Calculated properties

compound	symmetry	functional	result
RbNaIrBr6	P312, no. 149	r²SCAN+rVV10	sizes of spin moments (with spin-orbit coupling, Ir) 0.09 μB
V6Ru5Pt	Immm, no. 71	r²SCAN	sizes of spin moments (with spin-orbit coupling, Pt) 0.22 μB; net spin moment (with spin-orbit coupling) 6.56 μB per formula unit
AuPuF6	P-1, no. 2	r²SCAN	sizes of spin moments (with spin-orbit coupling, Au) 0.54 μB; sizes of spin moments (with spin-orbit coupling, Pu) 3.46 μB
Ag3IrF7	Cm, no. 8	r²SCAN	sizes of spin moments (with spin-orbit coupling, Ir) 0.06 μB; net spin moment (with spin-orbit coupling) 0.13 μB per formula unit
HgIrCl6	C2	r²SCAN+rVV10	sizes of spin moments (with spin-orbit coupling, Ir) 0.06 μB; net spin moment (with spin-orbit coupling) 0.11 μB per formula unit
La2CoIrO6	P21/c	r²SCAN	sizes of spin moments (with spin-orbit coupling, Ir) 0.26 μB; net spin moment (with spin-orbit coupling) 3.10 μB per formula unit
KPbFeOF6	P21/m, no. 11	r²SCAN+U	sizes of spin moments (with spin-orbit coupling, Fe) 4.03 μB; sizes of spin moments (with spin-orbit coupling, O) 0.57 μB
CaIrO3	R-3c, no. 167	r²SCAN	sizes of spin moments (with spin-orbit coupling, Ir) 0.25 μB
Ba2ThIrO6	Fm-3m, no. 225	r²SCAN	sizes of spin moments (with spin-orbit coupling, Ir) 0.12 μB; net spin moment (with spin-orbit coupling) 0.26 μB per formula unit
LaIrO5	P-1, no. 2	r²SCAN	sizes of spin moments (with spin-orbit coupling, Ir) 0.50 μB